{"compound": "ordered In0.5Al0.5P", "space_group": "P-4m2, #115", "system": "point defect Co_Al", "method": "r²SCAN", "remark": "this charge state isn't settled", "Bader charge of the Co atom (defect charge 0) [e]": 0.58}